Al4PAs3 (R3m) (on the lattice of Ga4PAs3) was studied in PBE (remark: without LO-TO splitting), where its highest zone-center phonon frequency equals 421 cm-1.
Ge₅C₃ (No. 215) ([001] axis strained uniaxially by +2%) was studied in PBE (remark: without LO-TO splitting), where its highest zone-center phonon frequency equals 588 cm-1.
Within PET-OMat-S+D3(BJ) (machine-learned potential), zirconium silicon telluride (No. 129) (+1% equibiaxial strain in (100)) (remark: without LO-TO splitting) is found to have a highest zone-center phonon frequency of 340 cm-1.
Within PBEsol, Mg₅ZnSe₆ (No. 12) (remark: without LO-TO splitting) is found to have a highest zone-center phonon frequency of 323 cm-1.
cubic perovskite calcium titanium trioxide was studied in MACE-MPA-0+D3(BJ) (machine-learned potential) (remark: without LO-TO splitting), where its highest zone-center phonon frequency equals 587 cm-1.
Within MACE-MPA-0 (machine-learned potential), MoNi (No. 123) (-0.8% equibiaxial strain in (001)) (remark: without LO-TO splitting) is found to have a highest zone-center phonon frequency of 211 cm-1.
In₂GaP₃ (No. 119) was studied in PBEsol+D3 (remark: without LO-TO splitting), where its highest zone-center phonon frequency equals 355 cm-1.
Within PET-OMAD-S (machine-learned potential), ordered Ge₀.₁₂₅Si₀.₈₇₅ (No. 25) ([100]–[010] shear strain: +3%) (remark: without LO-TO splitting) is found to have a highest zone-center phonon frequency of 498 cm-1.
Within PET-OMat-S (machine-learned potential), LaNi₂SnPb (No. 107) (remark: without LO-TO splitting) is found to have a highest zone-center phonon frequency of 224 cm-1.
Within MACE-MPA-0 (machine-learned potential), wurtzite AlP (P63mc) (+2% biaxial strain in the (0001) plane, other dimensions held) (remark: without LO-TO splitting) is found to have a highest zone-center phonon frequency of 382 cm-1.
L12 PtNi₃ (external pressure of 8 GPa) was studied in MEAM (force field) (remark: without LO-TO splitting), where its highest zone-center phonon frequency equals 299 cm-1.
Within WC, ordered Sn₀.₅Ge₀.₅O₂ (No. 65) (remark: without LO-TO splitting) is found to have a highest zone-center phonon frequency of 757 cm-1.
Within PBEsol, titanium(III) nitride (remark: without LO-TO splitting) is found to have a highest zone-center phonon frequency of 537 cm-1.
SnSi₅Ge₆ (No. 8) was studied in PET-OMAD-S (machine-learned potential) (remark: without LO-TO splitting), where its highest zone-center phonon frequency equals 396 cm-1.
Within PBE+D3(BJ), wurtzite CdSe (P63mc) (remark: without LO-TO splitting) is found to have a highest zone-center phonon frequency of 186 cm-1.
Within r²SCAN, SnSi7 (Pmm2) (on the lattice of GeSi7) (remark: without LO-TO splitting) is found to have a highest zone-center phonon frequency of 538 cm-1.